Q: What does HSE06 hybrid DFT give for Zn3InNS3 in R3m?
A: The electron Fermi-surface complexity factor calculated with the HSE06 hybrid functional is 0.9, the HSE06 electron effective mass along the lightest direction is 0.18 m_e, the largest principal electron effective mass (HSE06) is 0.19 m_e, the smallest HSE06-calculated vertical energy difference between the electron band and the next band near the CB edge is 2.68 eV, the assured n-type complexity factor calculated with the HSE06 hybrid functional is 0.9 and the assured HSE06 electron DOS effective mass is 0.18 m_e.

Task: estimate the HSE06 hybrid DFT result for InGaS2 in P63mc.
Answer: electron Fermi-surface complexity factor calculated with the HSE06 hybrid functional 0.9, HSE06 electron effective mass along the lightest direction 0.20 m_e, largest principal electron effective mass (HSE06) 0.24 m_e, smallest HSE06-calculated vertical energy difference between the electron band and the next band near the CB edge 0.51 eV, assured n-type complexity factor calculated with the HSE06 hybrid functional 0.9 and assured HSE06 electron DOS effective mass 0.20 m_e

Task: estimate the HSE06 hybrid DFT result for wurtsalt ZnZrN₂.
Answer: electron Fermi-surface complexity factor calculated with the HSE06 hybrid functional 20.0, HSE06 electron effective mass along the lightest direction 0.83 m_e, largest principal electron effective mass (HSE06) 5.42 m_e, smallest HSE06-calculated vertical energy difference between the electron band and the next band near the CB edge 1.63 eV, assured n-type complexity factor calculated with the HSE06 hybrid functional 20.0 and assured HSE06 electron DOS effective mass 8.54 m_e

Q: What does HSE06 hybrid DFT give for hexagonal GaAlSi₂As₂ in P6₃mc, No. 186?
A: The electron Fermi-surface complexity factor calculated with the HSE06 hybrid functional is 15.2, the largest principal electron effective mass (HSE06) is 1.00 m_e, the assured n-type complexity factor calculated with the HSE06 hybrid functional is 15.2, the assured HSE06 electron DOS effective mass is 2.29 m_e and the HSE06-calculated limited DOS effective mass of electrons is 2.29 m_e.

Q: What does HSE06 hybrid DFT give for ZnGaAsS in R3m?
A: The electron Fermi-surface complexity factor calculated with the HSE06 hybrid functional is 0.9, the HSE06 electron effective mass along the lightest direction is 0.14 m_e, the largest principal electron effective mass (HSE06) is 0.15 m_e, the smallest HSE06-calculated vertical energy difference between the electron band and the next band near the CB edge is 0.58 eV, the assured n-type complexity factor calculated with the HSE06 hybrid functional is 0.9 and the assured HSE06 electron DOS effective mass is 0.14 m_e.

Q: What does HSE06 hybrid DFT give for LiCa2SbO in P4/mmm?
A: The electron Fermi-surface complexity factor calculated with the HSE06 hybrid functional is 1.3, the HSE06 electron effective mass along the lightest direction is 0.10 m_e, the largest principal electron effective mass (HSE06) is 0.40 m_e, the smallest HSE06-calculated vertical energy difference between the electron band and the next band near the CB edge is 1.34 eV, the assured n-type complexity factor calculated with the HSE06 hybrid functional is 1.3 and the assured HSE06 electron DOS effective mass is 0.23 m_e.

Task: estimate the HSE06 hybrid DFT result for ScAl3C3 in P63/mmc.
Answer: electron Fermi-surface complexity factor calculated with the HSE06 hybrid functional 4.6, HSE06 electron effective mass along the lightest direction 0.30 m_e, largest principal electron effective mass (HSE06) 0.72 m_e, smallest HSE06-calculated vertical energy difference between the electron band and the next band near the CB edge 0.13 eV, assured n-type complexity factor calculated with the HSE06 hybrid functional 4.6 and assured HSE06 electron DOS effective mass 1.04 m_e

Q: What does HSE06 hybrid DFT give for orthorhombic AlSi₄C₄N in Pmc2₁, No. 26?
A: The electron Fermi-surface complexity factor calculated with the HSE06 hybrid functional is 2.2, the HSE06 electron effective mass along the lightest direction is 0.26 m_e, the largest principal electron effective mass (HSE06) is 2.68 m_e, the smallest HSE06-calculated vertical energy difference between the electron band and the next band near the CB edge is 0.24 eV, the assured n-type complexity factor calculated with the HSE06 hybrid functional is 2.2 and the assured HSE06 electron DOS effective mass is 0.77 m_e.